When O (P42/mnm) is calculated with HSE06+D3 (remark: doubtful: two programs disagree under rVV10), the average volume per atom is 19.1 Å³/atom.